Formula, Space group, Case, Method, Remark, Result, expt.
orthorhombic intermetallic PtCu, No. 65, -, PW91, -, mean Fermi velocity 7.452 10⁵ m/s, -
trigonal Hg2AsCl, No. 156, in the Cd2AsCl lattice, DFT-PBE, doubtful, mean Fermi velocity 3.457 10⁵ m/s, -
trigonal manganese iron telluride (MnFeTe2), No. 164, "+1% strain along [0001], no Poisson relaxation", DFT (LDA), -, mean Fermi velocity 2.899 10⁵ m/s; largest spin moment on one atom 4.012 μB, -
tetragonal ordered RuGe0.5Si0.5, No. 123, "ε_biax = +2% in the (110) plane, all other strains zero", DFT (r2SCAN), doubtful, mean Fermi velocity 7.947 10⁵ m/s, -
L10 NiCu, P4/mmm, -, DFT-PBE, -, mean Fermi velocity 2.785 10⁵ m/s; shear modulus (Hill average) 62.23 GPa; Young's modulus (Hill average) 166.2 GPa; elastic constant C11 271.4 GPa; elastic constant C12 89.81 GPa; elastic constant C13 144.5 GPa, "Cu0.5Ni0.5 (alloy, Fm-3m): Young's modulus = 200 GPa (film, homogeneous annealed foil, (111) texture, in-plane, microtensile test)"
hexagonal sodium antimonide (NaSb), No. 194, NiAs-type input structure, r2SCAN+D4, doubtful, mean Fermi velocity 3.386 10⁵ m/s, -
L12 ScIn3, -, -, DFT-PBE, doubtful, mean Fermi velocity 5.728 10⁵ m/s, -
monoclinic ordered In0.5Ga0.5Sb, No. 8, -, DFT-PBEsol, doubtful, mean Fermi velocity 8.581 10⁵ m/s, -
trigonal Hg2PCl, No. 156, -, DFT-PBEsol, doubtful, mean Fermi velocity 3.791 10⁵ m/s, -
trigonal vanadium iron carbide (VFeC), No. 156, -0.8% strain applied along the [0001] axis, DFT-PBEsol, -, "mean Fermi velocity 2.258 10⁵ m/s; largest spin moment on one atom 0.862 μB; energy relative to the unstrained cell 0.676 meV/atom; uniaxial stress, positive in tension -2.313 GPa", -
TcO3, Pm-3m, -, DFT-PBE, -, mean Fermi velocity 7.396 10⁵ m/s; shear modulus (Hill average) 116.8 GPa; Young's modulus (Hill average) 296.5 GPa; elastic constant C11 536.6 GPa; elastic constant C12 53.17 GPa; elastic constant C44 68.37 GPa, -
hcp La, P63/mmc, -, DFT-PBE, -, mean Fermi velocity 3.337 10⁵ m/s, -